Within HSE06 on r²SCAN geometries, an O atom (bonded to 3 Ga; 2.66 Å from the defect) at interstitial H (charge +1; as a hydroxyl; nearest metals Ga at 2.3 Å, Ga at 2.5 Å, Ga at 2.5 Å, In at 2.6 Å and Zn at 3.0 Å) in amorphous In-Ga-Zn-O (In:Ga:Zn = 2:2:1) (remark: such values missed their lab check; a learned potential made the glass) is found to have a quadrupole coupling C_Q of ¹⁷O of 5.76 MHz. The arsenic-phosphorus pair (As(Si)–P(Si)) in α-quartz SiO2 (P3221) (charge -1, spin 1/2, about C1 symmetry, nucleus: As with 3 O at 1.82 to 2.07 Å, part of the defect and with the most spin) was studied in HSE06 (remark: this charge is never the stable one), where its quadrupole coupling eQVzz/h of ⁷⁵As equals -257 MHz, its field-gradient asymmetry η equals 0.34, its net spin on the atom (in its Voronoi cell) equals 0.686 electrons, its net s spin on the atom (in its PAW sphere) equals 0.005 electrons, its net p spin on the atom (in its PAW sphere) equals 0.399 electrons and its net d spin on the atom (in its PAW sphere) equals 0.007 electrons. an m-HfO2 (011) slab in vacuum (P21/c, 8 cation layers) (with 1 × (O added as a peroxide) on each face per 37 Å² cell) was studied in r²SCAN+rVV10 (remark: not checked against measurements), where its mean bond length in cation layer 1 (counted from the surface, mean of both faces) equals 2.067 Å, its mean bond length in cation layer 2 (counted from the surface, mean of both faces) equals 2.118 Å, its mean bond length in cation layer 3 (counted from the surface, mean of both faces) equals 2.126 Å and its mean bond length in cation layer 4 (counted from the surface, mean of both faces) equals 2.127 Å. substitutional La at the Al site in an amorphous Al2O3 stack between W(110) electrodes with 6.2 extra O/nm² (2.9 Å from the electrode's outer plane at interface 1, at a site bonded to 4 O, 8.8×10¹³ per cm²) was studied in PBEsol (remark: one site in one model; includes a wider rearrangement of the stack; only its sign was checked against measurements), where its shift of the electron barrier (positive if the effective work function rises) equals 0.25 eV. One triplet O2 molecule in hydrogenated amorphous carbon (a-C:H, 36 at.% H, C96H54 cell) (at one cell's bottleneck, in a ring of 17 C atoms, centred 1.63 Å from the nearest atom of the undisturbed glass, closest contact O to H 1.96 Å) was studied in transition-state theory on r²SCAN+rVV10 (remark: not checked against measurements; the glass is a bond-switching model; the search can miss sites where the gas takes an electron or reacts; a lower path may be missing; uncertain by an order of magnitude or more; a real film may be far more permeable), where its log10 of the permeability in mol/(m s Pa) (that cell's, dilute gas, 200 °C) equals -30.6 and its log10 of the permeability in mol/(m s Pa) (that cell's, dilute gas, 400 °C) equals -26.1. MoO2(OH)-OMoO2OH + NH2OH(aq) (Mo–O cleavage, attack via the etchant's O, MoO3 cluster model) (3 further explicit waters, etchant at 1 mol/L, a path on which the metal first binds the new group) was studied in r²SCAN-D4/SMD//B3LYP-D4 (remark: this method missed its lab check; includes the metal's uptake of water; the metal may hold too few waters; forms with a further bridge, which can be much lower, were left out), where its Gibbs energy of the reactant complex relative to the separated reactants (25 °C) equals -51.9 kJ/mol, its Gibbs energy of the first transition state relative to the separated reactants (Mo-O forms and H transfer, 25 °C) equals -27.0 kJ/mol, its Gibbs energy of the intermediate relative to the separated reactants (with the bond whole and a new group other than water on the metal, 25 °C) equals -35.2 kJ/mol and its Gibbs energy of the product complex relative to the separated reactants (25 °C) equals -10.0 kJ/mol. Within scalar-relativistic r²SCAN, a two-atom system of uncharged Ti and Pd in free space (lowest electronic state found, classical scattering by the repulsive part of the potential, by centre-of-mass energy) (remark: not checked against measurements) is found to have a momentum-transfer cross section (at 100 eV) of 3.79 Å², a momentum-transfer cross section (at 300 eV) of 2.42 Å², a momentum-transfer cross section (at 1000 eV) of 1.36 Å² and a momentum-transfer cross section (at 3000 eV) of 0.701 Å². Within ωB97M-V//ωB97X-D3(BJ), gaseous BBr2 (name: boron dibromide) is found to have a B 2s share of the extra electron's orbital in the relaxed anion of 41 %, a Br 4p share of the extra electron's orbital in the relaxed anion of 27 %, a B 2p share of the extra electron's orbital in the relaxed anion of 26 %, a share of the extra electron's orbital in the relaxed anion that lies outside the free atoms' occupied shells of 6 % and a root-mean-square radius of the extra electron's orbital in the relaxed anion of 1.9 Å. Rh on Al's site in α-Al2O3 (R-3c) (net spin 1 μB at charge -3 and 0 μB at charge -4) was studied in DD-r²SCAN (remark: one charge is never the lowest (negative U); an unsure charge correction; such values missed their lab check), where its vertical photoionization energy (electron release from charge -4) equals 3.29 eV and its vertical emission energy if radiative (hole capture at charge -4) equals 6.86 eV. An In atom (bonded to 4 O and 1 H; to 5 O without the defect; 1.80 Å from the defect) at an O vacancy holding two H (charge +2; as one H on metal and a hydroxyl; the missing O was bonded to 1 In, 1 Ga and 2 Zn; nearest metals In at 1.8 Å, Zn at 2.0 Å, Zn at 2.2 Å, Ga at 2.4 Å and Zn at 3.6 Å) in amorphous In-Ga-Zn-O (In:Ga:Zn = 2:1:1) was studied in HSE06 on r²SCAN geometries (remark: such values missed their lab check, which had only other elements; a learned potential made the glass), where its quadrupole coupling C_Q of ¹¹⁵In equals 112 MHz. Within ωB97M-V//r²SCAN+rVV10, the reaction La* + 3 F* + 3 H2(g) → La vacancy + LaH3(g) + 3 HF(g) at a top La atom (originally bonded to 9 F) on LaF3(0001) (1.33 nm² cell) (remark: r2SCAN+rVV10 missed its lab check on which materials etch) is found to have an overall reaction energy per atom removed of 13.86 eV. Within PBEsol + Boltzmann transport with a constant mean free path, NiAs-type PtSb (P63/mmc) (r2SCAN structure) (remark: not checked against measurements) is found to have a transverse orbital magnetoresistance Δρ/ρ (averaged over three axes, with field times mean free path at 100 T nm) of 1.6 %, a transverse orbital magnetoresistance Δρ/ρ (averaged over three axes, with field times mean free path at 1000 T nm) of 36 %, a longitudinal orbital magnetoresistance Δρ/ρ (averaged over three axes, with field times mean free path at 100 T nm) of 0.62 % and a longitudinal orbital magnetoresistance Δρ/ρ (averaged over three axes, with field times mean free path at 1000 T nm) of 15 %. an adlayer of CH3C on Al/Sc-terminated Al3Sc(111) (1.16 nm² cell) was studied in RPBE//rev-vdW-DF2 (remark: not checked against measurements; the surface itself rearranges; at best metastable in rev-vdW-DF2), where its mean formation energy per adsorbate (10.3 per nm², against CH4(g) and H2(g)) equals 3.32 eV. the aqueous equilibrium [Ru(HO2)2(H2O)4]⁺ + HO2⁻ ⇌ [Ru(HO2)3(H2O)3] + H2O (ligand, in any protonation state: peroxide) was studied in r²SCAN-D4/SMD//B3LYP-D4 with no outer waters (remark: the same calculation in ωB97M-V/SMD missed its lab check; the method's mean absolute error on like measurements is 8.8 log units), where its log10 of the binding constant at 25 °C equals 18.3. Within RPBE//rev-vdW-DF2, the reaction SiBr3N(CH3)2* → N(CH3)2* + SiBr3* on Si-terminated tetragonal WSi2(112) (remark: not checked against measurements) is found to have a reaction energy (each species adsorbed separately) of -1.49 eV. Se-doped ZnO (P63mc, 2.78% of O sites substituted, 1.2×10²¹ cm⁻³) (periodic array of neutral dopants, at the undoped r2SCAN lattice, no spin-orbit coupling) was studied in LAK on r²SCAN geometries (remark: not checked against measurements), where its shift of the valence band edge on doping (aligned at the host's cores) equals 0.221 eV, its spectral weight kept by the valence band edge equals 51 %, its share of the valence band edge on Se equals 18 %, its shift of the conduction band edge on doping (aligned at the host's cores) equals 0.102 eV, its spectral weight kept by the conduction band edge equals 96 % and its share of the conduction band edge on Se equals 1.3 %. CH3CH2OH adsorbed on the Ru(0001) surface with 1.9 preadsorbed Cp ligands per nm² (1.59 nm² cell) was studied in RPBE//rev-vdW-DF2 (remark: the same calculation in rev-vdW-DF2 missed its lab check on clean surfaces; the clean surface's cell may differ in width), where its change in adsorption energy from the clean surface (positive if weaker) equals 0.35 eV. Within PBEsol ΔSCF on r²SCAN+rVV10 geometries, an N atom (bonded to N, and to Ir of the surface) of intact adsorbed N2 on pristine Ir(111) (coverage 0.98 per nm²) is found to have a core-level N 1s binding energy (from the Fermi level, calibrated to one measured line) of 400.61 eV. the CHCHCCH* fragmentation step giving CHCHC* + CH* on a θ-CuAl2(001) slab terminated by Al was studied in RPBE//rev-vdW-DF2 (remark: not checked against measurements), where its reaction energy (each species adsorbed separately) equals -0.44 eV. the reaction TaF4(NCO)(g) + e⁻ → TaF3(NCO)⁺(g) + F⁻(g) + e⁻ was studied in PBE0-D3(BJ)//ωB97X-D3(BJ) (remark: not checked against measurements), where its thermochemical threshold energy at 0 K equals 9.74 eV. gaseous Fe(CO)3(N2) (name: tricarbonyl(dinitrogen)iron) was studied in ωB97M-V//ωB97X-D3(BJ), where its ground-state spin multiplicity equals 3. Within r²SCAN+rVV10, the Pt(111)/w-Al0.67Sc0.33N(0001)/Pt(111) capacitor in short circuit (6 cation planes thick, ordered alloy with zigzag chains of the rarer cation, fcc Pt strained to fit the film, abrupt single-domain model) (remark: this method missed its lab check; the film is so thin that its interfaces distort its middle; includes any change in the interface's bonding) is found to have a change in the electron barrier on polarization switching (pointing away from the electrode minus toward it) of -0.21 eV, a change in the electron barrier on polarization switching (pointing away from the electrode minus toward it, scaled to a thick film) of -0.20 eV and an effective screening length of -0.008 Å. a shorted AlN thin-film capacitor (wurtzite structure, (0001) orientation) with TiB2(0001) electrodes terminated by titanium (8 cation planes thick, AlB2-type TiB2 strained to fit the film, abrupt single-domain model) was studied in HSE06 band edges on the r²SCAN+rVV10 line-up (remark: this method missed its lab check), where its electron barrier (interface that the polarization points away from) equals 0.80 eV, its electron barrier (interface that the polarization points toward) equals 2.75 eV, its hole barrier (interface that the polarization points away from) equals 4.92 eV and its hole barrier (interface that the polarization points toward) equals 2.97 eV. Within RPBE//PBE0-D3(BJ), the gas-phase reaction Al(CH3CH(CH2)CH3)2(acac) → Al(CH3CH(CH2)CH3)(acac)(CH3) + CH3CHCH2 (acac: acetylacetonate) (remark: not checked against measurements) is found to have a reaction enthalpy at 298 K of 32.8 kJ/mol. Within r2SCAN, the bcc Mo(110) / D022 Al3V(112) junction (listed from the bottom up, matched at 11:3 surface cells, strained by up to 0.7%, each crystal's close-packed rows turned from the last one's by 18°) (remark: this method missed its lab check; an idealized interface) is found to have a work of adhesion (between the lower Mo and the upper Al3V) of 3.68 J/m². the gas-phase dissociation GeF4(NHMe2) → GeF3(NHMe2) + F was studied in r²SCAN-D4//ωB97X-D3(BJ) (remark: not checked against measurements), where its bond dissociation energy at 0 K equals 5.22 eV. amorphous Ti42Si8N50 (without spin) was studied in RPBE on rescaled r²SCAN cells (remark: not checked against measurements; a learned potential made the glass), where its density equals 4.23 g/cm³. Within TASK on r²SCAN+rVV10 geometries, a ferroelectric Pca2_1 Hf0.5Zr0.5O2(001) film sandwiched between C-terminated TaC(111) electrodes under short-circuit conditions (8 cation planes thick, ordered alloy, rock-salt TaC strained to fit the film, single domain, polarization counted from cubic fluorite) (remark: the same calculation in HSE06 missed its lab check; an electrode reconstructed; an interface reacted) is found to have an electron barrier (interface that the polarization points away from) of 2.59 eV, an electron barrier (interface that the polarization points toward) of 2.79 eV, a hole barrier (interface that the polarization points away from) of 2.81 eV and a hole barrier (interface that the polarization points toward) of 2.61 eV. Within r²SCAN+rVV10, perovskite SrTiO3 with 3 Ba for Sr in 4 formula units (lowest arrangement found, (001) film clamped to the lattice of LaNiO3, space group P4mm) (remark: not checked against measurements; for one orientation of the dopants) is found to have an effective coordination number of Sr of 10.2, a largest displacement of Sr from its ideal site of 0.32 Å, a mean bond length of Ti of 1.894 Å, a shortest bond of Ti of 1.799 Å, an effective coordination number of Ti of 4.9 and a largest displacement of Ti from its ideal site of 0.35 Å. Within r²SCAN-D4/SMD//B3LYP-D4 with 12 explicit outer waters, the loss of H⁺ from the neutral complex [Ru(C6H5O7)(H2O)3] to give [Ru(C6H5O7)(OH)(H2O)2]⁻ in water (ligand, in any protonation state: citrate) (remark: the same calculation in ωB97M-V/SMD missed its lab check; the method's mean absolute error on like measurements is 2.6 log units) is found to have a pKa at 25 °C of 3.4. the dissociation of adsorbed SiCl into adsorbed Cl and Si on Mo(321) was studied in RPBE//rev-vdW-DF2 (remark: not checked against measurements), where its reaction energy (each species adsorbed separately) equals -1.26 eV. N-precovered Rh(111) (6.0 N per nm²) with adsorbed CN (1.01 nm² cell) was studied in rev-vdW-DF2 (remark: the layer has a lower arrangement that the search missed), where its shortest bond from adsorbate C to surface Rh equals 1.96 Å, its shortest bond from adsorbate N to surface Rh equals 2.41 Å and its C-N bond length within the adsorbate equals 1.20 Å.